{"compound": "BeCd2HgTe4", "space_group": "I-42m", "method": "PBEsol", "average electron effective mass [m0]": 0.07}
{"compound": "Ba-Co-Sn compound BaCo2Sn2", "space_group": "No. 139", "system": "on the lattice of BaIr2Sn2", "method": "r²SCAN+rVV10", "net magnetic moment μ [μ_B/atom]": 0.60}